| compound | system | functional | remark | result |
|---|---|---|---|---|
| vacuum-separated HfO2 (101) slab containing 8 cation planes and constructed from the non-centrosymmetric orthorhombic structure (space group Pca2_1) | polar axis ∥ c, O→N substitution on the (+) face and H⁺ added on the (−) face, 1 each per cell (36 Å²) | r²SCAN+rVV10 | not checked against measurements; sensitive to the arrangement of H; the k-mesh can miss a band edge | electron affinity from the bulk CBM at the positive polar surface 1.92 eV; electron affinity from the bulk CBM at the negative polar surface 1.17 eV |
| slab model of the monoclinic Hf0.5Zr0.5O2 (-101) surface (P21/c, free-standing, 8 cation layers) | Hf planes alternating with Zr planes, NH3 coverage: 1 per 35 Å² cell on each face | r²SCAN+rVV10 | not checked against measurements; the lowest empty level may be a vacuum state; sensitive to the arrangement of H; the k-mesh can miss a band edge | EA (average of both surfaces) 0.59 eV; theoretical energy band gap (counting any surface states) 3.82 eV |
| slab model of the monoclinic ZrO2 (100) surface (P21/c, free-standing, 7 cation layers) | without adsorbed species | one-shot HSE06 on r²SCAN+rVV10 orbitals and geometries | not checked against measurements; the k-mesh can miss a band edge | electron affinity from the bulk band edge for the surface with the higher vacuum level 3.20 eV; electron affinity from the bulk CBM at the surface with the lower vacuum level 2.91 eV |